Computed values

compound & system & method & remark & result \\
\hline
fluorinated monoclinic ZrO2(-111), with 18.0 F per nm² & ligand transfer F* + SiHCl(CH3)2 → H* + SiFCl(CH3)2, which hands H to a top Zr atom (originally bonded to 5 F and 3 O), 1.33 nm² cell & transition-state theory on ωB97M-V//r²SCAN+rVV10 & r2SCAN+rVV10 missed its lab check on barriers; the products lie above the transition state; the starting site has a lower form; the surface is metastable, as it has a lower form & log10 of the pseudo-first-order rate constant in s⁻¹ per free site, from the gas at 1 Torr and 150 °C -7.2; log10 of the pseudo-first-order rate constant in s⁻¹ per free site, from the gas at 1 Torr and 250 °C -5.9; log10 of the pseudo-first-order rate constant in s⁻¹ per free site, from the gas at 1 Torr and 350 °C -5.0; log10 of the kinetic constant in s⁻¹ for the adsorbed molecule passing over the barrier at 150 °C -2.0; log10 of the kinetic constant in s⁻¹ for the adsorbed molecule passing over the barrier at 250 °C 0.5; log10 of the kinetic constant in s⁻¹ for the adsorbed molecule passing over the barrier at 350 °C 2.3 \\
β-Si3N4(0001) (θ_F = 6.0 nm⁻², θ_NH = 6.0 nm⁻²) & ligand transfer F* + SiCl(CH3)3 → Cl* + SiF(CH3)3, which hands Cl to a top Si atom (originally bonded to 3 N and 1 F), 1.50 nm² surface cell & transition-state theory on rev-vdW-DF2//r²SCAN+rVV10 & r2SCAN+rVV10 missed its lab check on barriers & log10 of the pseudo-first-order rate constant in s⁻¹ per free site, from the gas at 1 Torr and 150 °C -24.9; log10 of the pseudo-first-order rate constant in s⁻¹ per free site, from the gas at 1 Torr and 250 °C -20.2; log10 of the pseudo-first-order rate constant in s⁻¹ per free site, from the gas at 1 Torr and 350 °C -16.9; log10 of the kinetic constant in s⁻¹ for the adsorbed molecule passing over the barrier at 150 °C -17.4; log10 of the kinetic constant in s⁻¹ for the adsorbed molecule passing over the barrier at 250 °C -12.0; log10 of the kinetic constant in s⁻¹ for the adsorbed molecule passing over the barrier at 350 °C -8.3 \\
(101) surface of α-cristobalite SiO2 with 4.9 Q³ silanols per nm² & reaction Ge-O-H* + TiCl4 → Ge-O-TiCl3* + HCl (next cycle's ligand exchange; following O-H* + GeCl4 → O-GeCl3* + HCl and then O-GeCl3* + H2O → O-GeCl2(OH)* + HCl and then O-GeCl2(OH)* + H2O → O-GeCl(OH)2* + HCl and then O-GeCl(OH)2* + H2O → O-Ge(OH)3* + HCl; the grafted Ge is bonded to one O of the surface), 1.63 nm² supercell & transition-state theory on r²SCAN+rVV10 & this method missed its lab check on barriers & log_10 r for barrier crossing from the gas phase (r in s⁻¹ per unoccupied site, p = 1 Torr, T = 100 °C) 3.1; log_10 r for barrier crossing from the gas phase (r in s⁻¹ per unoccupied site, p = 1 Torr, T = 200 °C) 2.7; log_10 r for barrier crossing from the gas phase (r in s⁻¹ per unoccupied site, p = 1 Torr, T = 300 °C) 2.6; log_10 r for barrier crossing from the gas phase (r in s⁻¹ per unoccupied site, p = 1 Torr, T = 400 °C) 2.5; base-10 log of the elementary-step rate constant, in s⁻¹, from the adsorbed initial state at 100 °C 4.7; base-10 log of the elementary-step rate constant, in s⁻¹, from the adsorbed initial state at 200 °C 6.5 \\
Si(111), with one OH on each top Si atom & etch step (*Si)3Si(OH) + HF(g) → (*Si)2SiF(OH) + *SiH (HF breaking the Si-Si back bond), 1.15 nm² cell & transition-state theory on HSE06-D3(BJ)//r²SCAN+rVV10 with a ωB97M-V cluster correction & r2SCAN+rVV10 missed its lab check on barriers & common logarithm of the rate in s⁻¹ per empty site for crossing the barrier from the gas at 1 Torr and 250 °C -9.4; common logarithm of the rate in s⁻¹ per empty site for crossing the barrier from the gas at 1 Torr and 600 °C -4.6; log base 10 of the per-second reaction rate constant of the adsorbed species at 25 °C -19.3; log base 10 of the per-second reaction rate constant of the adsorbed species at 250 °C -5.5; log base 10 of the per-second reaction rate constant of the adsorbed species at 600 °C 2.0 \\